First-principles data

compound; symmetry; case; method; remark; result
amorphous In-Ga-Zn-O (In:Ga:Zn = 10:1:1); -; O atom (of those within 4 Å) whose 1s level changes most at interstitial H (charge -1); HSE06 on r2SCAN geometries; "such values missed their lab check; a learned potential made the glass; some sites aren't minima in HSE06; some sites include a lasting rearrangement of the glass; most sites probably have a lower form"; mean ¹⁷O abs(C_Q), 4 sites bonded to 4 In 2.01 MHz
c-Si; -; defect pair of an oxygen interstitial defect and a substitutional gold atom, μ_tot(q = 0) = 1 μB, μ_tot(q = -1) = 0 μB; r2SCAN meta-GGA; -; "configuration coordinate displacement ΔQ for the 0/-1 transition 1.65 amu^½ Å; largest single-atom relaxation between charge states 0 and -1 0.09 Å"
S_P-doped InAlP2 (P-4m2) at 3.12% site fraction, 6.8×10²⁰ S/cm³; -; ordered alloy, periodic dopants in charge state q = 0, undoped lattice parameters from r2SCAN, w/o SOC; HSE06 on r2SCAN geometries; not checked against measurements; "ratio of doped to pristine band group velocity at the Fermi level, with supercell folding corrected for 1.02; Bloch character of the unfolded band at the Fermi energy 82 %; S character of the band at the Fermi surface 4.4 %; contribution of the replaced host atom to the band at the Fermi surface before doping 1.2 %"
4H-CSi; -; defect pair of a titanium-for-silicon substitution and a chlorine-for-carbon substitution, 4H polytype, charge -1, spin 1, on the quasi-cubic site of C and the quasi-cubic site of Si, about Cs symmetry, nucleus: Si with 4 C at 1.82 to 1.94 Å, 2.69 Å from the atom with the most spin, mean of 2 alike; HSE06 hybrid DFT; the isotropic part lacks core polarization; "Si-29 contact hyperfine constant -8.27 MHz; ²⁹Si anisotropic HFCC A_aniso (A∥ = A_iso + 2A_aniso) -0.42 MHz"
the reaction AlCl3* → AlCl2* + Cl* on Al-terminated γ-TiAl(110) precovered with 19.0 Ti per nm²; -; 1.37 nm² cell; optB88-vdW//rev-vdW-DF2; "the same calculation in rev-vdW-DF2 missed its lab check on clean surfaces' barriers; no saddle, as the path falls straight to the products; a reactant or product has no intact minimum; further bonds break past the saddle"; maximum energy along the proposed reaction path, relative to the gas-phase reactant -4.83 eV
uncovered (010) surface of beta-phase Ga2O3; -; "etch step *OH + *OH → *O + H2O(g) (H2O forming from OH and a neighbouring OH; once the site has reacted with 2 HCl), 1.37 nm² slab model"; r2SCAN+rVV10; "not checked against measurements; a higher saddle may lie on the way; the initial surface may have a lower form; the saddle covers only a later part of the step; the surface is metastable, as it has a lower form"; activation energy 1.44 eV
SiCl3CH3 adsorbed on Ni/Si-terminated NiSi(010) (axes b < a < c); -; -; optB88-vdW//rev-vdW-DF2; the same calculation in rev-vdW-DF2 missed its lab check; "energy of adsorption (negative = exothermic) -0.53 eV; E_form using CH4, SiH4, HCl and H2 gases as references -2.99 eV"
wurtzite AlN; P63mc; Li on Al's site next to O on N's site, charge -1, atom: O with 3 Al at 1.85 to 1.86 Å and 1 Li at 2.18 Å, part of the defect; HSE06 ΔSCF on r2SCAN geometries; such values missed their lab check; O 1s core-level binding energy shift relative to substitutional O on the N site in charge state +1 -1.75 eV
indium gallium oxide (amorphous, 2 In per 1 Ga); -; "In atom (bonded to 7 O; 3.61 Å from the defect) at interstitial H (charge -1; as H on metal; nearest metals Ga at 1.7 Å, In at 2.2 Å, In at 2.8 Å, Ga at 2.9 Å and Ga at 3.1 Å)"; r2SCAN meta-GGA; "such values missed their lab check, which had only other elements; a learned potential made the glass; the structure isn't a minimum in HSE06; usually not the lowest form at this charge"; "¹¹⁵In NMR quadrupolar coupling parameter C_Q -235 MHz; η (EFG) 0.62"
HfO2; Pca2_1, no. 29; defect pair of a zirconium-for-hafnium substitution and a titanium-for-hafnium substitution, charge +1, spin 1/2, about C1 symmetry, nucleus: Ti with 7 O at 1.88 to 2.27 Å, part of the defect, 2.15 Å from the atom with the most spin; PBEsol on HSE06 geometries; "transition-metal guests' couplings missed their lab check; a lower, rearranged state exists; much of the isotropic part may be the PAW potential's error; the electron may be partly the host's own; the orbital term is left out, and may be large"; isotropic HFCC of titanium-47 2.69 MHz
hexagonal La2O3; -; defect pair of an oxygen vacancy defect and a fluorine-for-oxygen substitution, charge -1, spin 1, on the O site with 6 La at a mean 2.73 Å and the O site with 4 La at a mean 2.39 Å, about Cs symmetry, nucleus: La with 6 O at 2.38 to 2.85 Å, 3.68 Å from the atom with the most spin; DD-PBE0 on HSE06 geometries; -; net unpaired spin inside the atomic Voronoi polyhedron 0.107 electrons
diffusion of Mn along the Σ11 (332)[1-10] symmetric tilt GB in fcc Cu; -; -; r2SCAN meta-GGA; this method missed its lab check; "diffusion barrier of the Mn_CuV_Cu pair along [1-10] 0.92 eV; diffusion barrier of the Mn_CuV_Cu pair along [11-3] 1.57 eV; energy barrier for Mn interstitial or interstitialcy migration along [1-10] 1.02 eV"
α-cristobalite SiO2(101) surface with 4.9 single silanol groups per nm²; -; "band of the bend of OH bonded to Si (mixed with the bend of OH bonded to Hf and Si; one mode per cell) at the reacting site after the step Hf-O-H* + Ti(OMe)4 → Hf-O-Ti(OMe)3* + MeOH (earlier: HfCl4 binds at O-H and loses Cl as HCl, then H2O replaces the grafted group's Cl with OH, releasing HCl (three times)), A_cell = 1.6 nm²"; rev-vdW-DF2; "such values missed their lab check in r2SCAN+rVV10; the product may have lower forms"; harmonic vibrational wavenumber ν̃ 1059 cm-1
a-MgSiO3; -; reaction Si-O + H2 → Si-H + H-O of one molecule with one Si-O bond, single typical site, bond length 1.73 Å, target Si coordination: 4 O, leaving O coordination: 2 Si and 1 Mg, angles to the bond at O: 94°, 158°; rev-vdW-DF2 on r2SCAN+rVV10 geometries; "barely checked against measurements; a learned potential made the glass; other bonds change too; probably about 0.2 eV too low, to judge by coupled cluster on molecules; the search is unsure in glasses with a metal; a higher saddle may lie on the way"; "energy of the activated complex relative to the free gas and the bare glass 2.72 eV; transition-state energy above the molecule's lowest state beside the bond 1.55 eV"
Ta(CH3)3Cl2* dissociation into Ta(CH2)(CH3)2Cl2* and H* on Si-terminated TaSi2(10-12) with 6.5 preadsorbed I atoms per nm²; -; lateral cell area: 1.53 nm²; r2SCAN+rVV10//rev-vdW-DF2; "the same calculation in rev-vdW-DF2 missed its lab check on clean surfaces' barriers; the surface itself rearranges; the layer rearranges into a higher form than its reference, and a lower one may exist; the search may have missed a lower arrangement of the layer; it binds differently on the clean surface"; transition-state destabilization relative to the clean surface, both energies referenced to the gas (positive = less stable) 2.58 eV
the reaction cyclo[C(CHCH2)CHCHCHCH]* → cyclo[C(CCH2)CHCHCHCH]* + H* on Ru/Si-terminated CsCl-type RuSi(110) precovered with 14.4 Si per nm²; -; 0.97 nm² cell; RPBE//rev-vdW-DF2; "not checked against measurements; the surface itself rearranges; the layer rearranges into a higher form than its reference, and a lower one may exist"; reaction energy for separately adsorbed reactants and products 0.47 eV